DFT results

TlAgCd2Cl8 (P2/m, monoclinic) | r2SCAN+rVV10 shifted to the HSE06 gap | zero-frequency electronic refractive index 2.00 | ε<sub>inf</sub> 3.99 | n(589 nm) 2.13 | zero-frequency electronic birefringence Δn(0) 0.071 | Δn(589 nm) 0.055 | direct absorption onset at α = 1 μm⁻¹ 2.20 eV
BaAcSbTe (R3m) | r2SCAN+rVV10 shifted to the HSE06 gap | zero-frequency electronic refractive index 2.90 | ε<sub>inf</sub> 8.43 | n(589 nm) 3.19 | zero-frequency electronic birefringence Δn(0) 0.084 | Δn(589 nm) 0.017 | direct absorption onset at α = 1 μm⁻¹ 1.36 eV
SnInYBr<sub>6</sub> (P312) | r2SCAN+rVV10 shifted to the HSE06 gap | zero-frequency electronic refractive index 2.10 | ε<sub>inf</sub> 4.39 | n(589 nm) 2.21 | zero-frequency electronic birefringence Δn(0) 0.050 | Δn(589 nm) 0.059 | Abbe number 12
K2Fe(SO4)2·2H2O (P-1) | r2SCAN+U shifted to the HSE06 gap | zero-frequency electronic refractive index 1.58 | ε<sub>inf</sub> 2.49 | n(589 nm) 1.59 | zero-frequency electronic birefringence Δn(0) 0.032 | Δn(589 nm) 0.034 | Abbe number 70
NpBaRb<sub>2</sub>O<sub>5</sub> (Immm) | r2SCAN shifted to the HSE06 gap | zero-frequency electronic refractive index 1.84 | ε<sub>inf</sub> 3.40 | n(589 nm) 1.88 | zero-frequency electronic birefringence Δn(0) 0.055 | Δn(589 nm) 0.057 | Abbe number 35
K<sub>3</sub>NbO<sub>8</sub> (I-42m) | r2SCAN shifted to the HSE06 gap | zero-frequency electronic refractive index 1.70 | ε<sub>inf</sub> 2.90 | n(589 nm) 1.72 | zero-frequency electronic birefringence Δn(0) 0.089 | Δn(589 nm) 0.091 | Abbe number 45
AcSr<sub>3</sub>Sb<sub>2</sub>N (Immm) | r2SCAN+rVV10 shifted to the HSE06 gap | zero-frequency electronic refractive index 2.82 | ε<sub>inf</sub> 7.96 | n(589 nm) 3.37 | zero-frequency electronic birefringence Δn(0) 0.211 | Δn(589 nm) 0.328 | direct absorption onset at α = 1 μm⁻¹ 1.68 eV
C<sub>16</sub>H<sub>16</sub>Au<sub>2</sub>Cl<sub>4</sub>CuN<sub>10</sub> (C2/m) | r2SCAN+rVV10 shifted to the HSE06 gap | zero-frequency electronic refractive index 1.70 | ε<sub>inf</sub> 2.87 | n(589 nm) 1.72 | zero-frequency electronic birefringence Δn(0) 0.243 | Δn(589 nm) 0.256 | Abbe number 36
UPdNiO<sub>6</sub> (P4<sub>2</sub>nm) | r2SCAN+U shifted to the HSE06 gap | zero-frequency electronic refractive index 2.66 | ε<sub>inf</sub> 7.09 | n(589 nm) 2.97 | zero-frequency electronic birefringence Δn(0) 0.086 | Δn(589 nm) 0.018 | direct absorption onset at α = 1 μm⁻¹ 2.46 eV
GdO<sub>2</sub> (C2/m) | r2SCAN shifted to the HSE06 gap | zero-frequency electronic refractive index 1.98 | ε<sub>inf</sub> 3.90 | n(589 nm) 2.01 | zero-frequency electronic birefringence Δn(0) 0.118 | Δn(589 nm) 0.127 | Abbe number 45
FeLi<sub>2</sub>Cl<sub>4</sub> (Imma) | r2SCAN+U shifted to the HSE06 gap | zero-frequency electronic refractive index 1.75 | ε<sub>inf</sub> 3.06 | n(589 nm) 1.78 | zero-frequency electronic birefringence Δn(0) 0.031 | Δn(589 nm) 0.035 | Abbe number 39
CaRb<sub>2</sub>F<sub>4</sub> (I4/mmm) | r2SCAN shifted to the HSE06 gap | zero-frequency electronic refractive index 1.42 | ε<sub>inf</sub> 2.02 | n(589 nm) 1.43 | zero-frequency electronic birefringence Δn(0) 0.004 | Δn(589 nm) 0.004 | Abbe number 97
HgAs (R-3m) | r2SCAN+rVV10 shifted to the HSE06 gap | zero-frequency electronic refractive index 4.05 | ε<sub>inf</sub> 16.4 | n(589 nm) 4.16 | zero-frequency electronic birefringence Δn(0) 0.074 | Δn(589 nm) 0.079 | direct absorption onset at α = 1 μm⁻¹ 0.91 eV
CuMg(SeO4)2 (P21/c) | r2SCAN shifted to the HSE06 gap | zero-frequency electronic refractive index 1.74 | ε<sub>inf</sub> 3.03 | n(589 nm) 1.77 | zero-frequency electronic birefringence Δn(0) 0.054 | Δn(589 nm) 0.065 | Abbe number 39
NbCrO<sub>4</sub> (C2/m) | r2SCAN+U shifted to the HSE06 gap | zero-frequency electronic refractive index 2.14 | ε<sub>inf</sub> 4.60 | n(589 nm) 2.21 | zero-frequency electronic birefringence Δn(0) 0.097 | Δn(589 nm) 0.108 | Abbe number 23
Ta<sub>4</sub>TiBa<sub>3</sub>O<sub>15</sub> (Pc) | r2SCAN shifted to the HSE06 gap | zero-frequency electronic refractive index 2.12 | ε<sub>inf</sub> 4.47 | n(589 nm) 2.17 | zero-frequency electronic birefringence Δn(0) 0.036 | Δn(589 nm) 0.042 | Abbe number 27
ordered Mg<sub>0.25</sub>Cd<sub>0.75</sub>Te (I-42m) | r2SCAN+rVV10 shifted to the HSE06 gap | zero-frequency electronic refractive index 2.56 | ε<sub>inf</sub> 6.55 | n(589 nm) 2.92 | zero-frequency electronic birefringence Δn(0) 0.002 | Δn(589 nm) 0.003 | direct absorption onset at α = 1 μm⁻¹ 2.04 eV
PdRbCsF<sub>4</sub> (Pmmm) | r2SCAN shifted to the HSE06 gap | zero-frequency electronic refractive index 1.52 | ε<sub>inf</sub> 2.31 | n(589 nm) 1.53 | zero-frequency electronic birefringence Δn(0) 0.028 | Δn(589 nm) 0.030 | Abbe number 52
TaRb<sub>2</sub>SeCl<sub>5</sub> (I4mm) | r2SCAN+rVV10 shifted to the HSE06 gap | zero-frequency electronic refractive index 1.97 | ε<sub>inf</sub> 3.89 | n(589 nm) 2.08 | zero-frequency electronic birefringence Δn(0) 0.247 | Δn(589 nm) 0.354 | Abbe number 11
Na2Rh2GeO6 (C2/m) | r2SCAN shifted to the HSE06 gap | zero-frequency electronic refractive index 2.09 | ε<sub>inf</sub> 4.36 | n(589 nm) 2.15 | zero-frequency electronic birefringence Δn(0) 0.289 | Δn(589 nm) 0.326 | Abbe number 23
WSiO5 (C2/c) | r2SCAN shifted to the HSE06 gap | zero-frequency electronic refractive index 2.08 | ε<sub>inf</sub> 4.33 | n(589 nm) 2.16 | zero-frequency electronic birefringence Δn(0) 0.158 | Δn(589 nm) 0.186 | Abbe number 18
VNa<sub>6</sub>F<sub>12</sub> (P-1) | r2SCAN shifted to the HSE06 gap | zero-frequency electronic refractive index 1.58 | ε<sub>inf</sub> 2.49 | n(589 nm) 1.73 | zero-frequency electronic birefringence Δn(0) 0.285 | Δn(589 nm) 0.573 | direct absorption onset at α = 1 μm⁻¹ 2.48 eV
Na2PaTe3 (C2/m) | r2SCAN+rVV10 shifted to the HSE06 gap | zero-frequency electronic refractive index 2.40 | ε<sub>inf</sub> 5.76 | n(589 nm) 2.56 | zero-frequency electronic birefringence Δn(0) 0.110 | Δn(589 nm) 0.147 | direct absorption onset at α = 1 μm⁻¹ 2.36 eV
Cs3TlCe2Te6 (C2/m) | r2SCAN+rVV10 shifted to the HSE06 gap | zero-frequency electronic refractive index 2.79 | ε<sub>inf</sub> 7.76 | n(589 nm) 2.62 | zero-frequency electronic birefringence Δn(0) 0.416 | Δn(589 nm) 0.187 | direct absorption onset at α = 1 μm⁻¹ 1.12 eV